Calculated properties

Within r2SCAN+rVV10, TcO<sub>3</sub>F (pertechnetyl fluoride) [P-42<sub>1</sub>m, tetragonal] is found to have a total magnetic moment per atom of 0.00 μB/atom.